Simulation summary

r2SCAN+rVV10 run on PbF2 (110)/CuInSe2 (110) junction finished: ideal work of separation (W_sep) = 0.582 J m⁻², shortest nearest-neighbour distance across the interface = 2.12 Å, interface dipole (ID) = -0.995 eV